Relaxed structures from a DFT study of W on Si's site at the 30° Shockley partial in Si (Fd-3m)

They can include metastable forms and reference structures, such as a clean host or a free molecule. Learned potentials proposed many of the starting structures, and made any amorphous part.

The defect in the perfect supercell (Si575W, charge -2), relaxed in r2SCAN:
576
Lattice="20.0042 -18.8602 0 20.0042 18.8602 0 0 0 15.3993" pbc="T T T"
Si 20.007 -16.501 0.001
Si 22.229 -15.715 -0.001
Si 15.56 -13.36 0
Si 11.111 -10.217 0
Si 13.334 -9.431 -0.001
Si 13.333 -7.073 -0.001
Si 8.884 -6.289 0.001
Si 28.933 -6.274 -0.001
Si 8.888 -3.931 0.001
Si 35.57 -3.931 0.001
Si 4.442 -3.145 0.004
Si 11.112 -3.145 -0.001
Si 4.445 -0.787 0.001
Si 37.789 -0.784 0.004
Si 0.001 0.002 0.004
Si 6.668 0.001 -0.001
Si 33.342 0.004 0.002
Si 20.002 2.361 -0.001
Si 33.339 2.359 0.003
Si 35.563 3.143 0.001
Si 22.221 5.503 0.002
Si 28.894 5.495 -0.001
Si 17.774 6.296 0.005
Si 24.445 6.287 0.001
Si 31.116 6.285 -0.001
Si 24.443 8.645 0.004
Si 17.771 8.654 0.005
Si 19.996 9.432 0.01
Si 26.667 9.427 0.001
Si 19.996 11.79 0.017
Si 26.665 11.785 0.003
Si 22.219 12.571 0.012
Si 22.224 14.93 0.007
Si 17.783 15.718 0.01
Si 15.59 12.566 0.053
Si 32.278 -6.305 1.803
Si 18.893 -15.716 1.925
Si 18.895 -13.358 1.924
Si 25.568 -13.357 1.919
Si 14.446 -12.575 1.924
Si 21.117 -12.572 1.922
Si 14.447 -10.217 1.923
Si 21.123 -10.214 1.919
Si 27.802 -10.214 1.908
Si 16.671 -9.43 1.922
Si 23.349 -9.431 1.914
Si 9.995 -7.074 1.927
Si 16.67 -7.072 1.92
Si 23.358 -7.073 1.906
Si 30.052 -7.081 1.904
Si 12.22 -6.288 1.925
Si 18.894 -6.286 1.915
Si 25.59 -6.294 1.892
Si 32.244 -3.951 1.886
Si 5.554 -3.931 1.929
Si 12.225 -3.93 1.924
Si 18.898 -3.928 1.919
Si 25.584 -3.935 1.903
Si 34.461 -3.15 1.925
Si 7.777 -3.144 1.926
Si 14.449 -3.144 1.922
Si 21.123 -3.142 1.916
Si 27.811 -3.149 1.9
Si 1.112 -0.786 1.929
Si 7.78 -0.786 1.924
Si 14.449 -0.787 1.922
Si 21.119 -0.784 1.92
Si 27.796 -0.793 1.911
Si 34.454 -0.791 1.925
Si 3.334 0 1.927
Si 10.003 0.001 1.923
Si 16.671 0.004 1.922
Si 23.344 -0.001 1.916
Si 30.029 -0.037 1.89
Si 36.675 -0.001 1.928
Si 30.015 2.33 1.909
Si 3.337 2.358 1.924
Si 10.005 2.359 1.921
Si 16.667 2.362 1.922
Si 23.338 2.358 1.923
Si 36.675 2.356 1.926
Si 5.56 3.145 1.922
Si 12.229 3.144 1.923
Si 18.891 3.148 1.926
Si 25.562 3.142 1.92
Si 32.229 3.143 1.925
Si 12.229 5.501 1.919
Si 18.885 5.507 1.929
Si 25.557 5.501 1.926
Si 32.227 5.5 1.925
Si 7.788 6.288 1.917
Si 14.45 6.294 1.921
Si 21.11 6.29 1.929
Si 27.781 6.283 1.924
Si 21.109 8.648 1.934
Si 27.779 8.642 1.927
Si 14.447 8.652 1.915
Si 10.026 9.422 1.897
Si 16.672 9.433 1.94
Si 23.333 9.43 1.931
Si 30.002 9.429 1.926
Si 23.331 11.788 1.937
Si 25.555 12.571 1.931
Si 18.893 14.931 1.936
Si 21.114 15.716 1.933
Si 16.681 11.791 1.975
Si 18.899 12.573 1.952
Si 22.227 -15.717 3.849
Si 15.558 -13.361 3.849
Si 22.231 -13.359 3.846
Si 17.781 -12.574 3.848
Si 24.454 -12.573 3.844
Si 17.785 -10.216 3.846
Si 24.461 -10.215 3.84
Si 13.334 -9.431 3.849
Si 20.008 -9.43 3.843
Si 26.688 -9.433 3.836
Si 13.335 -7.074 3.848
Si 20.009 -7.072 3.837
Si 26.692 -7.075 3.825
Si 15.558 -6.287 3.846
Si 22.233 -6.288 3.829
Si 28.921 -6.293 3.824
Si 15.562 -3.93 3.846
Si 22.239 -3.93 3.838
Si 28.91 -3.935 3.831
Si 31.136 -3.164 3.822
Si 11.112 -3.144 3.849
Si 17.786 -3.142 3.845
Si 24.467 -3.148 3.831
Si 11.114 -0.786 3.849
Si 17.783 -0.783 3.847
Si 24.458 -0.789 3.838
Si 31.125 -0.804 3.833
Si 6.668 0 3.85
Si 13.338 -0.001 3.847
Si 20.006 0.004 3.847
Si 26.683 -0.004 3.837
Si 33.344 -0.007 3.85
Si 6.671 2.358 3.847
Si 13.338 2.355 3.847
Si 26.675 2.353 3.843
Si 33.34 2.352 3.849
Si 8.893 3.145 3.846
Si 15.559 3.149 3.85
Si 22.225 3.146 3.849
Si 28.902 3.127 3.837
Si 8.896 5.503 3.844
Si 28.896 5.489 3.844
Si 11.12 6.288 3.844
Si 31.115 6.285 3.849
Si 11.12 8.645 3.835
Si 13.343 9.433 3.843
Si 13.331 11.79 3.8
Si 20.005 -16.504 3.85
Si 11.111 -10.217 3.85
Si 8.881 -6.288 3.854
Si 8.888 -3.931 3.852
Si 35.56 -3.933 3.861
Si 4.441 -3.145 3.855
Si 4.445 -0.787 3.852
Si 37.784 -0.789 3.854
Si 20 2.364 3.852
Si 35.562 3.141 3.85
Si 15.554 5.507 3.85
Si 22.219 5.505 3.856
Si 17.778 6.292 3.859
Si 24.444 6.288 3.852
Si 17.777 8.649 3.866
Si 24.441 8.646 3.858
Si 19.999 9.432 3.862
Si 26.666 9.428 3.854
Si 20 11.789 3.879
Si 26.66 11.786 3.86
Si 15.555 12.568 3.889
Si 22.221 12.571 3.867
Si 22.223 14.93 3.86
Si 17.778 15.713 3.86
Si 20.002 18.858 3.853
Si 25.557 -6.29 5.742
Si 18.891 -15.719 5.775
Si 18.893 -13.361 5.772
Si 25.565 -13.359 5.77
Si 14.446 -12.575 5.774
Si 21.116 -12.574 5.77
Si 14.448 -10.217 5.773
Si 21.122 -10.216 5.768
Si 27.795 -10.215 5.767
Si 16.671 -9.431 5.771
Si 23.347 -9.432 5.766
Si 9.999 -7.074 5.776
Si 16.673 -7.073 5.769
Si 23.337 -7.073 5.754
Si 30.016 -7.077 5.756
Si 12.223 -6.288 5.774
Si 18.897 -6.287 5.765
Si 32.24 -6.302 5.765
Si 5.551 -3.932 5.781
Si 12.226 -3.93 5.773
Si 18.9 -3.929 5.768
Si 25.573 -3.932 5.76
Si 32.231 -3.945 5.76
Si 34.451 -3.152 5.787
Si 7.775 -3.145 5.777
Si 14.45 -3.144 5.772
Si 21.125 -3.144 5.765
Si 27.798 -3.149 5.76
Si 1.107 -0.789 5.779
Si 7.779 -0.787 5.775
Si 14.45 -0.786 5.772
Si 21.12 -0.785 5.769
Si 27.791 -0.792 5.762
Si 34.449 -0.794 5.779
Si 3.33 -0.002 5.776
Si 10.002 0.001 5.774
Si 16.672 0.005 5.773
Si 23.345 -0.003 5.766
Si 30.017 -0.015 5.763
Si 36.671 -0.005 5.779
Si 30.009 2.345 5.766
Si 3.334 2.356 5.774
Si 10.004 2.359 5.773
Si 16.666 2.364 5.777
Si 23.34 2.356 5.771
Si 36.673 2.354 5.776
Si 5.557 3.143 5.772
Si 12.228 3.144 5.77
Si 25.563 3.142 5.769
Si 32.23 3.139 5.774
Si 18.889 3.153 5.78
Si 12.226 5.501 5.771
Si 18.88 5.514 5.791
Si 25.558 5.5 5.774
Si 32.228 5.497 5.773
Si 7.784 6.287 5.768
Si 14.445 6.297 5.776
Si 21.106 6.293 5.783
Si 27.783 6.28 5.77
Si 27.78 8.639 5.775
Si 14.443 8.656 5.781
Si 21.1 8.653 5.793
Si 10.015 9.426 5.764
Si 16.664 9.436 5.792
Si 23.326 9.431 5.785
Si 30.003 9.429 5.775
Si 16.645 11.792 5.834
Si 23.311 11.788 5.802
Si 18.87 12.569 5.802
Si 25.541 12.57 5.788
Si 18.881 14.928 5.79
Si 21.105 15.713 5.784
Si 20.002 -16.507 7.7
Si 22.224 -15.72 7.698
Si 15.559 -13.362 7.698
Si 22.227 -13.361 7.696
Si 17.782 -12.574 7.697
Si 24.448 -12.576 7.693
Si 11.112 -10.218 7.699
Si 17.785 -10.216 7.696
Si 24.458 -10.219 7.692
Si 13.335 -9.431 7.698
Si 20.009 -9.43 7.694
Si 26.683 -9.435 7.696
Si 13.337 -7.073 7.698
Si 20.008 -7.072 7.69
Si 26.643 -7.081 7.674
Si 8.886 -6.289 7.701
Si 15.561 -6.287 7.695
Si 22.231 -6.288 7.685
Si 28.853 -6.292 7.652
Si 8.889 -3.931 7.7
Si 15.563 -3.93 7.696
Si 22.236 -3.929 7.691
Si 28.907 -3.931 7.689
Si 35.544 -3.94 7.726
Si 31.14 -3.171 7.7
Si 4.436 -3.149 7.704
Si 11.113 -3.145 7.698
Si 17.787 -3.143 7.694
Si 24.462 -3.147 7.69
Si 4.441 -0.79 7.702
Si 11.114 -0.787 7.697
Si 17.784 -0.785 7.696
Si 24.457 -0.789 7.691
Si 31.123 -0.81 7.69
Si 37.779 -0.793 7.706
Si 6.665 -0.001 7.699
Si 13.338 0.001 7.697
Si 20.008 0.002 7.696
Si 26.681 -0.002 7.689
Si 33.34 -0.008 7.704
Si 6.669 2.357 7.697
Si 13.336 2.359 7.697
Si 20.003 2.361 7.7
Si 26.674 2.355 7.692
Si 33.34 2.35 7.699
Si 8.891 3.148 7.697
Si 22.227 3.144 7.697
Si 28.899 3.136 7.692
Si 35.562 3.14 7.701
Si 15.555 3.158 7.702
Si 8.895 5.507 7.696
Si 15.542 5.52 7.714
Si 22.221 5.503 7.703
Si 28.895 5.495 7.696
Si 11.118 6.293 7.693
Si 17.764 6.31 7.717
Si 24.446 6.286 7.701
Si 31.116 6.285 7.698
Si 24.442 8.644 7.706
Si 11.141 8.65 7.685
Si 17.749 8.673 7.739
Si 13.35 9.444 7.708
Si 19.977 9.438 7.718
Si 26.667 9.425 7.702
Si 13.287 11.797 7.75
Si 26.666 11.784 7.705
Si 22.174 12.569 7.729
Si 22.215 14.926 7.71
Si 17.763 15.708 7.714
Si 19.997 18.855 7.703
Si 19.928 11.795 7.761
Si 15.514 12.56 7.766
Si 30.009 -7.044 9.517
Si 18.892 -15.717 9.625
Si 18.895 -13.359 9.623
Si 25.564 -13.357 9.617
Si 14.447 -12.574 9.623
Si 21.117 -12.573 9.621
Si 14.449 -10.216 9.623
Si 21.122 -10.215 9.619
Si 27.803 -10.203 9.629
Si 16.673 -9.43 9.621
Si 23.345 -9.43 9.617
Si 10 -7.074 9.625
Si 16.674 -7.072 9.62
Si 23.339 -7.071 9.612
Si 12.224 -6.288 9.623
Si 18.898 -6.287 9.618
Si 25.559 -6.291 9.608
Si 32.233 -3.989 9.625
Si 5.552 -3.933 9.627
Si 12.226 -3.93 9.623
Si 18.899 -3.929 9.619
Si 25.577 -3.932 9.614
Si 7.775 -3.146 9.625
Si 14.45 -3.143 9.621
Si 21.123 -3.144 9.617
Si 27.801 -3.145 9.617
Si 1.102 -0.794 9.628
Si 7.777 -0.789 9.623
Si 14.449 -0.786 9.622
Si 21.12 -0.785 9.62
Si 27.791 -0.79 9.613
Si 34.452 -0.797 9.629
Si 3.326 -0.005 9.626
Si 10.001 -0.001 9.621
Si 16.672 0.004 9.621
Si 23.344 -0.002 9.617
Si 30.017 -0.012 9.615
Si 36.67 -0.002 9.63
Si 30.01 2.347 9.617
Si 3.333 2.354 9.623
Si 10.001 2.356 9.621
Si 16.667 2.363 9.623
Si 23.339 2.357 9.621
Si 36.675 2.355 9.626
Si 5.555 3.143 9.622
Si 12.224 3.146 9.621
Si 25.563 3.141 9.62
Si 32.23 3.142 9.622
Si 18.89 3.151 9.625
Si 12.223 5.503 9.619
Si 18.882 5.51 9.632
Si 25.558 5.499 9.624
Si 32.229 5.499 9.623
Si 7.781 6.296 9.619
Si 14.431 6.325 9.637
Si 21.107 6.29 9.628
Si 27.783 6.281 9.623
Si 21.099 8.649 9.636
Si 27.781 8.64 9.626
Si 10.026 9.418 9.587
Si 23.325 9.429 9.631
Si 30.004 9.428 9.624
Si 23.323 11.787 9.633
Si 25.549 12.569 9.627
Si 18.871 14.92 9.641
Si 21.097 15.706 9.632
Si 32.242 -6.335 9.739
Si 34.441 -3.154 9.654
Si 14.389 8.686 9.682
Si 16.61 9.463 9.662
Si 18.755 12.563 9.694
Si 16.465 11.82 9.802
Si 20.006 -16.502 11.549
Si 22.228 -15.716 11.548
Si 15.56 -13.359 11.548
Si 22.232 -13.357 11.546
Si 17.783 -12.572 11.547
Si 24.454 -12.571 11.544
Si 11.112 -10.218 11.549
Si 17.786 -10.215 11.546
Si 24.462 -10.212 11.542
Si 13.336 -9.431 11.548
Si 20.009 -9.429 11.544
Si 26.681 -9.429 11.541
Si 13.336 -7.073 11.548
Si 20.01 -7.071 11.544
Si 26.697 -7.075 11.515
Si 8.885 -6.289 11.55
Si 15.56 -6.287 11.546
Si 22.233 -6.288 11.541
Si 28.911 -6.273 11.519
Si 8.889 -3.931 11.549
Si 15.562 -3.929 11.546
Si 22.237 -3.929 11.542
Si 28.937 -3.933 11.527
Si 31.16 -3.158 11.539
Si 11.112 -3.144 11.548
Si 17.785 -3.142 11.544
Si 24.462 -3.146 11.538
Si 4.438 -0.794 11.55
Si 11.114 -0.786 11.547
Si 17.783 -0.784 11.546
Si 24.457 -0.788 11.541
Si 31.129 -0.804 11.538
Si 6.66 -0.01 11.548
Si 13.336 0.002 11.546
Si 20.007 0.003 11.545
Si 26.681 -0.004 11.54
Si 33.344 0.003 11.55
Si 6.659 2.344 11.547
Si 13.336 2.36 11.546
Si 20.002 2.361 11.549
Si 26.675 2.353 11.545
Si 33.342 2.357 11.547
Si 8.878 3.124 11.546
Si 22.226 3.144 11.547
Si 28.9 3.135 11.544
Si 35.564 3.145 11.55
Si 15.556 3.153 11.546
Si 8.86 5.476 11.544
Si 15.548 5.511 11.546
Si 28.895 5.494 11.547
Si 11.078 6.238 11.544
Si 24.445 6.285 11.55
Si 31.117 6.285 11.548
Si 11.156 8.555 11.52
Si 20 -18.86 11.552
W 31.244 -7.785 11.585
Si 35.562 -3.927 11.586
Si 4.436 -3.151 11.552
Si 37.784 -0.786 11.555
Si 22.221 5.502 11.552
Si 17.769 6.301 11.556
Si 24.442 8.643 11.553
Si 17.752 8.661 11.565
Si 19.98 9.432 11.56
Si 26.667 9.427 11.551
Si 13.283 9.558 11.575
Si 19.974 11.79 11.561
Si 26.665 11.785 11.552
Si 22.203 12.569 11.554
Si 22.217 14.926 11.555
Si 17.773 15.717 11.561
Si 15.245 12.605 11.792
Si 32.862 -6.419 12.897
Si 27.809 -10.224 13.448
Si 25.584 -6.291 13.442
Si 32.334 -4.072 13.369
Si 27.808 -3.153 13.444
Si 14.418 8.676 13.435
Si 18.898 -15.71 13.475
Si 18.899 -13.354 13.473
Si 25.56 -13.363 13.472
Si 14.447 -12.574 13.474
Si 21.121 -12.569 13.471
Si 14.448 -10.216 13.473
Si 21.125 -10.212 13.469
Si 16.672 -9.43 13.472
Si 23.348 -9.428 13.466
Si 9.998 -7.074 13.475
Si 16.672 -7.073 13.471
Si 23.355 -7.07 13.462
Si 29.96 -7.088 13.471
Si 12.222 -6.288 13.473
Si 18.896 -6.286 13.469
Si 5.552 -3.932 13.477
Si 12.225 -3.93 13.473
Si 18.898 -3.928 13.469
Si 25.582 -3.934 13.457
Si 7.776 -3.145 13.475
Si 14.449 -3.143 13.471
Si 21.122 -3.143 13.466
Si 34.467 -3.097 13.483
Si 1.109 -0.787 13.477
Si 7.778 -0.788 13.473
Si 14.448 -0.785 13.471
Si 21.119 -0.785 13.469
Si 27.795 -0.794 13.462
Si 34.462 -0.757 13.483
Si 3.331 -0.003 13.475
Si 10.002 0 13.473
Si 16.671 0.004 13.47
Si 23.344 -0.001 13.467
Si 30.02 -0.014 13.46
Si 36.683 0.013 13.478
Si 30.011 2.345 13.469
Si 3.333 2.355 13.473
Si 10.004 2.358 13.471
Si 16.667 2.363 13.471
Si 23.339 2.357 13.472
Si 36.682 2.366 13.475
Si 5.554 3.14 13.472
Si 12.227 3.148 13.472
Si 18.89 3.15 13.474
Si 25.563 3.141 13.47
Si 32.23 3.142 13.473
Si 12.229 5.505 13.472
Si 18.883 5.508 13.478
Si 25.558 5.499 13.474
Si 32.229 5.499 13.474
Si 7.773 6.281 13.469
Si 14.444 6.317 13.462
Si 21.108 6.29 13.477
Si 27.783 6.282 13.473
Si 21.103 8.648 13.48
Si 27.78 8.641 13.475
Si 10.026 9.414 13.466
Si 23.328 9.429 13.478
Si 30.003 9.428 13.474
Si 16.646 9.452 13.492
Si 16.659 11.814 13.507
Si 23.323 11.787 13.479
Si 18.883 12.574 13.491
Si 25.549 12.57 13.477
Si 18.89 14.931 13.483
Si 21.11 15.715 13.482
Si 13.384 11.801 15.208
Si 31.191 -3.229 15.305
Si 22.231 -13.356 15.397
Si 17.783 -12.572 15.398
Si 24.452 -12.571 15.395
Si 17.785 -10.215 15.397
Si 24.465 -10.212 15.389
Si 20.009 -9.429 15.394
Si 26.696 -9.44 15.374
Si 20.012 -7.071 15.392
Si 26.705 -7.082 15.358
Si 15.557 -6.287 15.395
Si 22.237 -6.287 15.386
Si 15.561 -3.93 15.396
Si 22.238 -3.929 15.389
Si 28.935 -3.921 15.366
Si 17.785 -3.142 15.394
Si 24.465 -3.148 15.382
Si 11.114 -0.787 15.397
Si 17.783 -0.783 15.395
Si 24.458 -0.789 15.39
Si 31.144 -0.849 15.357
Si 13.338 0 15.397
Si 20.006 0.002 15.395
Si 26.682 -0.005 15.387
Si 6.671 2.359 15.396
Si 13.337 2.358 15.396
Si 26.675 2.353 15.395
Si 8.894 3.149 15.396
Si 22.226 3.145 15.397
Si 28.899 3.135 15.393
Si 15.557 3.153 15.396
Si 8.9 5.507 15.391
Si 15.549 5.512 15.388
Si 11.123 6.295 15.396
Si 11.15 8.653 15.374
Si 13.366 9.45 15.382
